First-principles data

compound & case & method & remark & mean nearest-neighbor distance of C [Å] & displacement of C from the lattice site [Å] & mean nearest-neighbor distance of the replaced atom in the undoped host [Å] \\
\hline
carbon-doped InP (F-43m) with a dopant concentration of 3.1×10²⁰ atoms/cm³ (1.56% of the phosphorus replaced) & periodic array of neutral dopants, at the undoped r2SCAN+rVV10 lattice, site symmetry -43m & r²SCAN & not checked against measurements & 2.222 & 0.00 & 2.549 \\
carbon-doped InAs (F-43m) with a dopant concentration of 6.6×10²⁰ atoms/cm³ (3.7% of the arsenic replaced) & periodic array of neutral dopants, at the undoped r2SCAN+rVV10 lattice, site symmetry -43m & r²SCAN & not checked against measurements & 2.247 & 0.00 & 2.634 \\
carbon-doped SiGe (F-43m) with a dopant concentration of 8.7×10²⁰ atoms/cm³ (3.7% of the germanium replaced) & ordered alloy, periodic array of neutral dopants, at the undoped r2SCAN lattice, site symmetry -43m & r²SCAN & not checked against measurements & 2.059 & 0.00 & 2.402 \\
C-substituted InP (F-43m, P-site dopant fraction 6.25%, dopant concentration 1.2×10²¹ cm⁻³) & periodic array of neutral dopants, at the undoped r2SCAN+rVV10 lattice, site symmetry -43m & r²SCAN & not checked against measurements & 2.229 & 0.00 & 2.549 \\